First-principles data

* Sn4Si3C (P3m1): LDA volume 23.1 A^3/atom
* Lu₂Se₃ (R-3c): r²SCAN calculated bandgap energy 2.38 eV
* YVO4 (I41/amd): HSE06 formation enthalpy -3.17 eV per atom
* TiTaGe (I4/mmm): WC DOS within ~0.2 eV of EF 0.573 states/eV per atom
* 2H-YCuO₂ (P6₃/mmc): PBEsol formation enthalpy -2.45 eV per atom
* SiTe₂ (P2₁/c): LDA frequency of the lowest Γ-point optical mode (negative values denote imaginary frequencies) 39.77 1/cm
* HfTi₄S₄Se₆ (P3m1): rVV10 single-crystal elastic constant C33 40.52 GPa, single-crystal elastic constant C44 12.15 GPa, Poisson's ratio (Hill) 0.246
* NaLiCdO2 (C2/m), +0.75% biaxial strain in the (001) plane: r²SCAN frequency of the lowest Γ-point optical mode (negative values denote imaginary frequencies) 50.02 1/cm
* TiAgF₆ (P-1): BLYP largest atomic spin magnetic moment 0.602 μ_B
* LuBiV₂O₈ (I-4): PBEsol formation enthalpy -2.51 eV per atom
* K2PtSe2 (Cmc21): r²SCAN static dielectric constant κ 8.7
* Pb₄Se₂TeS (Cm): GAM orientationally averaged effective hole mass (harmonic average) 0.891 m_e, mixing enthalpy with respect to C2/m Pb₂SeTe and C2/m Pb₂SeS -1.045 meV per atom